DFT results

In3PdY3Ge2 (space group P-62m, No. 189) | r2SCAN meta-GGA | mean Bader effective charge QB of Y 1.60 e | mean Bader effective charge QB of Pd -1.24 e | mean Bader effective charge QB of In -0.16 e | mean Bader effective charge QB of Ge -1.55 e